Calculated properties

r²SCAN gives ordered Mg0.75Zn0.25O [Pm-3m, #221] (external pressure of 10 GPa) a mean lattice thermal conductivity at 300 K of 40.45 W/(m K) and a mean lattice thermal conductivity at 300 K with a single isotope of each element of 43.15 W/(m K). GGA-PBEsol predicts that zinc blende gallium mononitride [F-43m, #216] (external pressure of 12 GPa) has a mean lattice thermal conductivity at 300 K of 269.3 W/(m K) and a mean lattice thermal conductivity at 300 K with a single isotope of each element of 352.4 W/(m K). When GaN (wurtzite, P63mc) at ambient pressure is measured, the thermal conductivity is 2.3 W/(cm K), or 230 W/(m K).